First-principles data

Crystal & Symmetry & System & Theory & Result \\
\hline
LuPt & Pm-3m & - & DFT (r2SCAN) & α_sol (flat surface) 32 %; −ε′/ε″ (633 nm) 1.19; optical reflectivity at a wavelength of 633 nm 68 %; visible light transmission (VLT) at 10 nm film thickness 51 % \\
Li₄WO₅ & Cc, no. 9 & - & r²SCAN+U & net spin moment 0.00 μ_B/atom \\
ScNi2Si2 & I4/mmm & - & DFT (r2SCAN) & D_calc 5.29 g/cm^3; energy relative to competing phases -36 meV/atom; cohesive energy (E_coh) 5.34 eV per atom; density of states at the Fermi level 0.68 per eV per atom \\
Cs₃BN₂ & P2/c, no. 13 & - & the learned potential PET-MAD, at its own relaxed structure and not DFT's & MLIP-relaxed volume 25.13 Å^3/atom; E_f (MLIP energies, MLIP-relaxed geometries) -0.508 eV per atom; machine-learned force field energy above the hull of competing phases at MLFF-optimised geometries 29 meV/atom \\
Hf₂TaO₂N₃ & Cmcm, no. 63 & - & DFT (r2SCAN) & D_calc 9.43 g/cm^3; cohesive energy (E_coh) 7.50 eV per atom \\
Bi₂OS₂ & C2/m, no. 12 & - & r²SCAN+D4 & ΔEf -0.71 eV per atom \\
Ga₂(NH₂)Cl₄ & P1, no. 1 & - & an optimally tuned hybrid with spin-orbit coupling & calculated VBM–CBM gap 6.50 eV \\
ordered Cs₀.₅Rb₀.₅I & R3̄m, no. 166 & temperature: 300 & PET-OMAD, anharmonic (SCPH) (on a structure that the potential relaxed and DFT didn't) & MLIP-based SCPH lowest static phonon frequency of the superlattice at 300 K 15 cm⁻¹; SCPH static frequency of the lowest cell-doubling phonon at 300 K with an MLIP 20 cm⁻¹; lattice anharmonicity σ from SCPH calculations at 300 K with a machine-learned force field 0.47; F_vib(300 K, SCPH, MLIP) -115.5 meV/atom; dynamical stabilization temperature (SCPH, machine-learned potential) 0.0 K \\